Simulation summary

Sc2AlIn [Fm-3m], on the lattice of Sc2ZnIn by r2SCAN → N(E) within ~0.2 eV of E$_F$ 0.454 states/eV per atom, mean Fermi velocity ⟨v$_F$⟩ 2.891 10⁵ m/s
Ga$_2$LuGe$_2$ [I4/mmm] by r2SCAN → N(E) within ~0.2 eV of E$_F$ 0.361 states/eV per atom, intraband plasma frequency ω$_p$ (isotropic average) 7.665 eV, ab-plane unscreened plasma frequency 9.027 eV, unscreened plasma frequency along c 3.639 eV, directionally averaged resistivity–mean free path product 9.835 10⁻¹⁶ Ω m², basal-plane ρλ 7.333 10⁻¹⁶ Ω m²
Ga$_2$AuSc$_3$ [P4/mmm] by MS2 → N(E) within ~0.2 eV of E$_F$ 0.638 states/eV per atom
ordered Hf$_{0.75}$Ti$_{0.25}$P [P3m1], under an applied pressure of 2.5 GPa by r2SCAN → N(E) within ~0.2 eV of E$_F$ 0.281 states/eV per atom